DFT results

NH3* → NH2* + H* on Mo(110) precovered with 4.5 N(CH3)2/nm², cell cross-section 1.12 nm^2 / RPBE//rev-vdW-DF2 (remark: the layer rearranges into a higher form than its reference, and a lower one may exist; the barrier may be too high, as the path starts above the reactants' lowest state) / Ea of the reverse step, with the products adsorbed apart as the reference: 1.69 eV